Simulation summary

Compound	Space group	System	Functional	Remark	Result
Y,V co-doped antipolar orthorhombic Pbca ZrO2 with 6.25% Y and 6.25% V on the cation sites	-	stress-free, one quasi-random Zr28Y2V2O64 cell	r2SCAN	not checked against measurements	shortest pseudocubic lattice parameter 5.041 Å; intermediate edge length of the pseudocubic cell 5.099 Å; longest cell edge in the pseudocubic setting 5.261 Å
the reaction AlCl3* → AlCl2* + Cl* on Al-terminated γ-TiAl(110) precovered with 7.3 Br per nm²	-	1.37 nm² cell	rev-vdW-DF2	the layer has a lower arrangement that the search missed; the saddle has no imaginary mode on a rigid slab; the surface itself rearranges; the layer rearranges into a lower form than its reference; may include a further rebuilding of the surface	Al–Cl distance in the transition state, breaking bond 3.01 Å; net charge on the adsorbate at the saddle point (Bader partitioning) -0.12 e; ZPE(TS) − ZPE(reactant state) -0.01 eV
amorphous In-Ga oxide (In:Ga = 2:1)	-	O atom (bonded to 3 In and 1 Ga; 3.90 Å from the defect) at interstitial H (charge -1; as a hydroxyl; nearest metals In at 2.6 Å, In at 2.6 Å, In at 2.8 Å, In at 2.9 Å and In at 3.3 Å)	LAK on r2SCAN geometries	such values missed their lab check; a learned potential made the glass; metals trap two of the electrons, and in HSE06 such forms are almost never as stable as charge +1	nuclear quadrupole coupling constant C_Q of ¹⁷O -0.88 MHz
O-covered Ir(111) (0.25 ML, fcc sites, 2×2)	-	Cl atom (in Cl3OW; bonded to W, and to Ir of the surface; one of 3 alike) of reacted WOCl4 (split into Cl3OW (on Ir and O) and Cl (on Ir)), coverage 0.98 per nm²	PBEsol ΔSCF on r2SCAN+rVV10 geometries	its lab check passed, but had no case like this; other products may be lower	binding energy of the Cl 2p3/2 photoemission line (zero at the Fermi level, calibrated using one measured line) 198.79 eV
Cu (fcc) sigma-9 (114)[1-10] symmetric tilt boundary containing Si	-	one solute atom per 1.08 nm²	PBEsol	the same calculation in r2SCAN missed its lab check	segregation energy at the preferred site with respect to the substitutional position in bulk Cu (negative = exothermic) -0.12 eV
TiAlN2	I41/amd, #141	vanadium interstitial defect, an ordered alloy	PBEsol on r2SCAN geometries	not checked against measurements; a lower, disordered structure isn't counted; it pushes an atom of Al off its site	V defect formation energy (reference: elemental bulk V) 8.07 eV
cubic Sc2O3	Ia-3	vacancy of O, net spin 1 μB at charge +1 and 0 μB at charge 0	r2SCAN + one-dimensional multiphonon theory with HSE06 coupling	other routes probably dominate; such values missed their lab check badly, and real capture can be far faster	electron capture cross-section σn at 300 K via direct multiphonon emission, defect charge q = +1 before capture 1.1e-14 cm²
vacancy-compensated Er-doped Pca2₁ Hf0.5Zr0.5O2, Er on 6.25% of cation sites and vacancies on 1.56% of O sites	-	(001) film at -2% biaxial strain, one quasi-random Hf15Zr15Er2O63 cell, uniform polarization reversal with the polar and spacer layers swapping roles	r2SCAN+rVV10	this method missed its lab check; real films switch at far lower fields	forward-switching intrinsic Ec, from the steepest gradient of the energy–polarization path 10.8 MV/cm; intrinsic Ec from the steepest slope of the path (backward) 8.7 MV/cm
Al,P co-doped antipolar orthorhombic Pbca HfO2 with 6.25% Al and 6.25% P on the cation sites	-	stress-free, one quasi-random Hf28Al2P2O64 cell	r2SCAN+rVV10	-	cell volume divided by the number of cation sites 32.54 Å3
SiH3N(CH3)2 adsorbed on Si-terminated C54-TiSi2(111) precovered with 3.9 (Cp) per nm²	-	1.82 nm² cell	optB88-vdW//rev-vdW-DF2	the same calculation in rev-vdW-DF2 missed its lab check on clean surfaces; it may split as it lands; an adsorbed state may be short-lived; the layer has a lower arrangement that the search missed; the clean surface's cell may differ in width; it binds differently on the clean surface	adsorption energy relative to that on the clean surface (positive = destabilized) 0.41 eV
H interstitial near the Al2O3/Al0.25Ga0.75N(0001) interface	-	0.9 Å into the Al0.25Ga0.75N from interface 2, the N face, (000-1), of Al0.25Ga0.75N against Al2O3, bonded to 1 N at charge +1, bonded to 2 Al at charge -1, Fermi level at the VBM of Al0.25Ga0.75N, against H2 molecules	HISS	one site in one model; the H stays a proton, with its electrons on the stack's own atoms; not checked against measurements	E_f (q = 0) 2.48 eV
O vacancy near the SiO2/strained-Si0.75Ge0.25(110) interface, strain set by Si	-	0.3 Å into the amorphous SiO2 from interface 1, at a site bonded to 2 Si	HISS	one site in one model; one charge is only metastable; includes a wider rearrangement of the stack; the same calculation in HSE06 missed its lab check	0/-1 trap level above the Si0.75Ge0.25 valence band edge 2.86 eV; 0/-2 trap level above the Si0.75Ge0.25 valence band edge 2.08 eV; -1/-2 trap level above the Si0.75Ge0.25 valence band edge 1.31 eV
C6H6 adsorbed on the Si-terminated Mo3Si(110) surface precovered with 17.7 Si atoms/nm²	-	1.35 nm² cell	optB88-vdW//rev-vdW-DF2	the same calculation in rev-vdW-DF2 missed its lab check on clean surfaces; the search may have missed a lower arrangement of the layer	E_ads (negative if bound) -0.75 eV; adsorption energy relative to that on the clean surface (positive = destabilized) -0.13 eV
clean AlAs(110)	-	reaction NH3(g) → NH2* + H* (dissociative adsorption; NH2 goes to the Al atom and H to the As atom) at two bonded surface atoms (bare Al and bare As), 1.36 nm² cell	transition-state theory on RPBE//r2SCAN+rVV10	r2SCAN+rVV10 missed its lab check on barriers	log10 of the reaction rate per free site (s⁻¹) from the gas phase at 1 Torr and 550 °C -0.5; log10 of the reaction rate per free site (s⁻¹) from the gas phase at 1 Torr and 700 °C 0.1; decadic logarithm of the unimolecular rate constant (s⁻¹) for reaction of the adsorbed complex at 400 °C 1.5; decadic logarithm of the unimolecular rate constant (s⁻¹) for reaction of the adsorbed complex at 550 °C 3.7; decadic logarithm of the unimolecular rate constant (s⁻¹) for reaction of the adsorbed complex at 700 °C 5.2
OH⁻-mediated Si–O bond scission in the SiO2 model cluster Si(OH)3-OSi(OSiH3)3 in water	-	3 further explicit waters, etchant at 1 mol/L, associative path	ωB97M-V/SMD//B3LYP-D4	this method missed its lab check	Gibbs free energy of the reactant complex relative to the separated reactants at 25 °C -16.9 kJ/mol; ΔG‡(TS1) vs. separated reactants (Si–O formation + H transfer, 25 °C) 35.3 kJ/mol; Gibbs free energy change for forming the intermediate adduct from the separated reactants at 25 °C 0.5 kJ/mol; Gibbs free energy of TS2 (Si–O bond cleavage) relative to the separated reactants at 25 °C 17.6 kJ/mol; G(product complex) − G(separated reactants) at 25 °C -14.4 kJ/mol
amorphous In-Zn-O with In:Zn = 5:1	-	In atom (neighbours O at 2.13, 2.15, 2.15 and 2.19 Å; H at 2.01 Å; nearest metal Zn at 3.01 Å; 1.67 Å from the defect) at an O vacancy holding one H (charge -1; as H on metal; the missing O was bonded to 3 In; nearest metals In at 1.7 Å, In at 2.0 Å, In at 2.3 Å, In at 2.9 Å and Zn at 3.4 Å)	HSE06 ΔSCF on r2SCAN geometries	not checked against measurements; a learned potential made the glass; the structure isn't a minimum in HSE06; it may ionize in a larger cell; metals trap two of the electrons, and in HSE06 such forms are almost never as stable as charge +1; without the cell's charged background, about 0.2 eV higher per unit of positive charge	XPS chemical shift ΔEb of the In 3d level relative to its mean in the defect-free film 0.43 eV
a free-standing (001) film of 6 cation layers cut from α-PbO2-type (Pbcn) GeO2	-	indexed on a 4.3 × 5.3 × 4.8 Å cell, bare	r2SCAN on r2SCAN+rVV10 geometries	not checked against measurements	surface energy γ (mean of both faces) 1.42 J m-2
Nb	Im-3m, #229	substitutional Co solute on the Nb site at a coherent (112) twin boundary, after sliding sideways from the ideal structure	r2SCAN	-	net atomic charge of Co from Bader analysis, site nearest the fault plane -0.88 e; d_min(Co–X) at the site nearest the fault plane, X = any neighboring atom 2.709 Å; QTAIM charge of Co at a site remote from the fault -0.89 e; shortest bond length of Co in the bulk-like region away from the fault 2.777 Å; V_rel (far from the fault) -7.3 Å3
amorphous In-Ga-O with In:Ga = 1:5	-	Ga atom (bonded to 5 O; 3.54 Å from the defect) at an O vacancy (charge +2; the missing O was bonded to 1 In and 2 Ga; nearest metals In at 2.3 Å, Ga at 2.5 Å, Ga at 2.9 Å, Ga at 3.1 Å and Ga at 3.3 Å)	r2SCAN	not checked against measurements; a learned potential made the glass; includes a lasting rearrangement of the glass; without the cell's charged background, about 0.2 eV higher per unit of positive charge; with the core hole its sign may differ	initial-state Ga 1s core-level binding energy shift relative to the Ga average in the defect-free film -0.28 eV; Ga 1s binding energy shift in the initial-state approximation, relative to the same atom without the defect -0.18 eV
vapor-phase ligand metathesis of SnHCl with SiH4 giving SnH2 and SiH3Cl	-	-	ωB97X-D3(BJ)	-	distance between the newly bonded Sn and H atoms in the first product 1.76 Å; Mayer bond order of the new Sn-H bond in the first product 0.97; first product's Hirshfeld charge on tin 0.28 e; interatomic distance R(Si-Cl) of the newly created bond in the second product 2.05 Å; second-product Mayer bond order for the newly created Si–Cl bond 1.13; partial atomic charge of silicon in the second product (Hirshfeld method) 0.34 e
F-43m InAs containing 5.6×10²⁰ cm⁻³ of Y_In defects (3.12% of In sites)	-	periodic array of neutral dopants, at the undoped r2SCAN+rVV10 lattice, no spin-orbit coupling	LAK on r2SCAN geometries	not checked against measurements	scattering potential of the dopant for conduction electrons (product of cell volume and r.m.s. matrix element, wave vector change 0.90 Å⁻¹, 1.27 eV from the band edge) 110 eV Å³
HfAu3	Pmmn	with the a axis shorter than b	PBEsol	-	lattice parameter a 4.7871 Å; cell length b 5.9988 Å; c-axis length 4.8912 Å
Mg-doped GaAlAs2 (P-4m2, 3.12% of Ga sites substituted, 3.4×10²⁰ cm⁻³)	-	ordered alloy, periodic array of neutral dopants, at the undoped r2SCAN lattice, no spin-orbit coupling	TASK on r2SCAN geometries	the same calculation in HSE06 missed its lab check	calculated band-gap change ΔEg for jellium hole doping of the pure host to the same carrier concentration 0.007 eV; hole effective mass from the plasma frequency (undoped host in jellium, same p) 0.465 m_0; bare plasma frequency ωp of the pristine host at equal hole density in a uniform neutralising background 1.01 eV
single H atom on free-standing 1L h-BN with a 21.8° 5–7 tilt grain boundary and B–B bonds	-	the relaxed defect's two sides differ, and one is called the upper, where it lands from above	HSE06-D3(BJ) on r2SCAN+rVV10 geometries	-	total spin magnetic moment 1 μB